Simulation summary

Calculations on Ca5AuZn2 (I4/mcm) with r²SCAN yield a first-neighbor distance r(Zn–Zn) of 2.43 Å, a NN Ca–Zn separation of 3.04 Å and a NN Ca–Au separation of 3.21 Å.
With r²SCAN, we obtain for Co2CuGe (I4/mmm) a heat of formation of 0.06 eV atom⁻¹.